Task: estimate the r2SCAN+rVV10 result for a Mo atom (in C12H31MoN4; bonded to 4 N, and to O of the surface) of reacted Mo(NtBu)2(NMe2)2 (turned into C12H31MoN4 (with H from the slab, on O)) on OH-terminated amorphous Al2O3 (7.2 OH nm⁻²) (adsorbed at a surface density of 0.45 × 10¹⁴ per cm²) (remark: one small patch, and a learned potential made the glass; the surface is metastable, as it has a lower form; other products may be lower).
Answer: smallest bond length d(Mo–N) 1.75 angstrom, maximum Mo–N bond length 2.25 angstrom, distance from adsorbate Mo to the bonded surface O atom 2.16 angstrom and height relative to the topmost heavy atom of the surface before adsorption 1.3 angstrom